DFT results

[SevenNet-0+D3(BJ) (machine-learned potential)] ordered CdS₀.₅Se₀.₅ [Pm, No. 6], Se-site P (site 2 of 4), 1 out of 8: energy of substitution = 1.6 eV
[r2SCAN] SnGe6Si [P3m1], Al substituting for Sn, 1 in 4: energy of substitution = -0.3 eV
[PBEsol] HfZr₄C₂N₃ [Cm, No. 8], C-site B (site 1 of 2), 1 out of 6: energy of substitution = 1.1 eV
[rVV10] ordered W₀.₅Mo₀.₅Te₂ [P6̄m2, No. 187], Te-site As (next to 3 W), 1 out of 16: energy of substitution = 0.5 eV
[PBE+D3] ordered In₀.₅Ga₀.₅AlO₃ [R3, No. 146], In-site Sn, 1 out of 4 (remark: doubtful: it includes the strain energy of another functional's geometry): energy of substitution = 1.8 eV
[PBEsol] GaAl₅P₄Sb₂ [P1, No. 1], Sb-site Ge (next to 4 Al), 1 out of 4 (remark: doubtful): energy of substitution = 0.3 eV
[PBE] WS2, In substituting for W in a sheet, 1 in 12: energy of substitution = 5.0 eV
[MACE-MPA-0 (machine-learned potential)] HfSn₃S₈ [R3̄m, No. 166], Sn-site Sb, 1 out of 6: energy of substitution = 0.7 eV